First-principles data

| compound | symmetry | case | measured | functional | remark | surface formation energy [J/m²] |
|---|---|---|---|---|---|---|
| zincite (zinc monoxide) | - | (10-10) face, 5.6 Å thick film | - | PBE+D3+U | doubtful: it includes the strain energy of another functional's geometry | 1.14 |
| InYN2(110) surface | P4/mmm | 9.6 Å thick film | - | SevenNet-0 (machine-learned potential) | - | 0.71 |
| RbCsH2(11-20) surface | R-3m | 4.4 Å thick film | - | PET-OMAD-S+D3(BJ) (machine-learned potential) | - | 0.31 |
| NiFeMn(11-20) surface | P3m1 | 4.9 Å thick film | - | SevenNet-l3i5 (machine-learned potential) | - | 2.23 |
| SnGe2N4 | P21/m | (010) surface, 8.1 Å film | - | PBE+D3 | doubtful: it includes the strain energy of another functional's geometry | 1.77 |
| MoWO5(010) surface | Amm2 | 7.5 Å thick film | - | PET-OMat-S (machine-learned potential) | - | 0.72 |
| stishovite (silicon(IV) oxide) | - | (100) face, 12.6 Å thick film | SiO2 (phase not stated): mean surface energy = 0.287 J/m² | DFT (LDA) | doubtful: it includes the strain energy of another functional's geometry | 1.81 |
| rock-salt lithium bromide(001) surface | Fm-3m | 13.8 Å thick film | - | WC | doubtful: it includes the strain energy of another functional's geometry | 0.15 |
| L10 MnGa | P4/mmm | (110) surface, 11.5 Å film | - | CHGNet 0.3.0 (machine-learned potential) | - | 0.75 |
| alpha-PbO2-type germanium(IV) oxide(010) surface | - | 5.4 Å thick film | - | SevenNet-0 (machine-learned potential) | - | 0.96 |
| magnesium silicon arsenide (MgSiAs2) | P3m1 | (11-20) face, 6.0 Å thick film | - | PET-OMat-S (machine-learned potential) | - | 0.33 |
| Pb3Se2Te(010) surface | C2/c | 13.2 Å thick film | - | DFT (PBEsol) | - | 0.35 |